Simulation summary

Formula; Case; Theory; Remark; Widest angle at germanium between Ge–C and Ge–O bonds [degrees]
gaseous GeMe3(OPh)⁻; doublet, anion of: trimethyl(phenoxy)germane; ωB97X-D3(BJ); the ion is at best metastable; 165